compound  space group  functional  formation energy per atom [eV/atom]
NiFeZrSc  F-43m  r2SCAN meta-GGA  -0.2
Na2SrZn2O4  C2/m  r2SCAN meta-GGA  -1.8
YbTi(PO4)2  C2/m  r²SCAN+U  -3.0
TlKS  P21/m  r²SCAN+rVV10  -0.9
RhTe5  Cmmm  r²SCAN+rVV10  -0.1
Co3Nb2MgSb3  Cc  r2SCAN meta-GGA  -0.4
CaZn3Si  Imma  r2SCAN meta-GGA  -0.3
VTlRb2I6  R-3  r²SCAN+U+rVV10  -1.0